## W₂PdB₂ (Immm, No. 71)
DFT (PBEsol) results
remark: without LO-TO splitting
top zone-centre optical mode: 802 cm^-1